Simulation summary

We ran HSE06 (relaxed in HSE06) + transition-state theory with r2SCAN prefactors on interstitial H in amorphous In-Hf-Zn oxide (In:Hf:Zn = 3:1:2) (145-atom sample no. 6) (remark: a learned potential made the glass; the activation energy is too high, to judge by measurements on In-Ga-Zn oxides; corrected for the glass's own relaxation) and found that its E_a(D) of the defect (q = +1, 100–400 °C) is 1.67 eV and its log10 D_0 (cm²/s), q = +1, 100–400 °C is -0.8.
When interstitial H in amorphous In2O3 (in cells of 150 atoms) (S4 (150-atom structural model)) is calculated with HSE06 (relaxed in HSE06) + transition-state theory with r2SCAN prefactors (remark: a learned potential made the glass; the activation energy is too high, to judge by measurements on In-Ga-Zn oxides), the E_a(D) of the defect (q = +1, 100–400 °C) is 1.19 eV and the log10 D_0 (cm²/s), q = +1, 100–400 °C is -1.2.